Computed values

Cs₂KMoBrF₅ [I4mm], -3% (001) biaxial strain | GAM | magnetic moment 0.30 μB/atom
MgRh₂Ga [Fm-3m] | PBEsol | density of states within about 0.2 eV of the Fermi energy 0.292 states/eV per atom | avg. Fermi velocity vF 7.730 10⁵ m/s | arithmetic mean of the Voigt and Reuss shear moduli 91.88 GPa | modulus of elasticity (Hill average) 234.9 GPa | C11 281.9 GPa | C12 123.6 GPa
Bi₂SiO₅ (bismuth metasilicate) [Cmc2₁], -1.5% (100) biaxial strain, out-of-plane dimension fixed | HSE06 | calculated electronic band gap 4.17 eV
Sr₄SbPBr₂ [I-4m2] | mBEEF | calculated minimum direct energy gap 1.986 eV
ZrCu₂Ge₂ [I4/mmm] | r2SCAN+SOC | density of states within about 0.2 eV of the Fermi energy 0.320 states/eV per atom
YSc2InP [P4/mmm] | r2SCAN+D3(BJ)-ATM | average volume per atom 24.8 Å³ per atom
Hf₂IrRh [Fm-3m] | r2SCAN | calculated electronic band gap 0.00 eV
BaSrAg2P2 [P-3m1], -2.4% biaxial strain in the (0001) plane | r2SCAN | strain along the (0001) plane normal 1.740 %
Ti2NSb [P63/mmc] | r2SCAN | formation enthalpy -1.16 eV atom⁻¹
CaZn₃Ga [I4mm] | r2SCAN-L | density of states within about 0.2 eV of the Fermi energy 0.392 states/eV per atom
ScInGa₂N₄ [R-3m], -2.4% (0001) biaxial strain | SCAN+rVV10 | calculated minimum direct energy gap 2.311 eV
LaAu₄ZnIn [I-4m2] | PBEsol | C33 191.1 GPa | C44 22.76 GPa | νH 0.374 | polycrystalline longitudinal sound velocity 3.418 km s⁻¹ | S-wave velocity of the polycrystalline material 1.532 km s⁻¹ | Debye temperature derived from elastic moduli 191.2 K
MgSn₅Te₆ [C2/m] | PBEsol | formation enthalpy -0.37 eV atom⁻¹
wurtzite cadmium oxide, uniaxial strain ∥ [1-100]: +2% | PBEsol | energy difference ΔE with respect to the unstrained lattice 0.924 meV per atom | uniaxial stress (tension positive) 0.954 GPa
Ag₂In₂SeS₃ [C2] | PBEsol | calculated minimum direct energy gap 0.167 eV
Ir₃Ga₂Al [P4/mmm], -0.75% (001) biaxial strain | PBEsol (remark: without LO-TO splitting) | ω_max(Γ) 381 cm-1